Calculated properties

formula & space group & system & observed & functional & enthalpy of formation [eV/atom] \\
\hline
CuGaAlO3(OH) & Pmn21 & - & - & r2SCAN+D4 & -2.0 \\
SrMnSiO$_5$ & P-1 & - & - & r²SCAN & -2.8 \\
Nb$_5$MoC$_6$ & Cmcm & - & - & LDA & -0.5 \\
PrCoO3 & R-3c & - & - & r²SCAN & -2.5 \\
LiBiIn$_4$Al$_4$F$_{30}$ & P-1 & - & - & r2SCAN+rVV10 & -3.2 \\
Ca2Fe2O5 & P-3m1 & - & Ca2Fe2O5 (Pnma): formation enthalpy -511.3 kcal/mol (298 K) & HSE06 & -2.3 \\
AlO & P6$_3$/mmc & - & - & r²SCAN & -2.5 \\
HgCdO2 & C2/m & - & - & HSE06+D3 & -0.7 \\
UPt$_6$Pb & P4/mmm & - & - & r²SCAN & -0.5 \\
Ni16CuSn3GePTeSe & Imm2 & - & - & r²SCAN & -0.2 \\
Ti2Pb2C & R-3m & - & - & r²SCAN & -0.4 \\
Li$_8$Ca & I4/mmm & - & - & r²SCAN & 0.0 \\
Si$_2$AsH$_4$ & Fddd & - & - & r²SCAN & 0.0 \\
Ba$_8$O(O$_2$)$_7$ & P4/nmm & - & - & r²SCAN & -2.1 \\
AlZr$_{12}$Sn$_2$RuO$_{32}$ & Fmm2 & - & - & r²SCAN & -3.2 \\
Ba$_7$Ti$_8$O$_{24}$ & Pm-3m & - & - & r2SCAN+rVV10 & -3.3 \\
Dy2Ru2O7 & Fd-3m & - & - & r²SCAN & -2.5 \\
Zr28Ti8TlIn7Pb6C20Bi6Te & Cm & - & - & r²SCAN & -0.7 \\
Y$_8$Ru$_3$Pd$_{21}$ & Fm-3m & - & - & r²SCAN & -0.7 \\
ScTaSi2O8 & I-4m2 & - & - & r2SCAN0 & -3.3 \\
LiSrAs & Pnma & - & - & r2SCANh & -1.2 \\
In5Zr5Nb4N6 & P3m1 & - & - & r²SCAN & -1.1 \\
ordered Mg$_{0.5}$Zn$_{0.5}$Al$_2$O$_4$ & Pmma & - & - & r²SCAN & -3.1 \\
W3MoO12 & P-1 & no spin & - & r2SCAN+U+rVV10 & -2.1 \\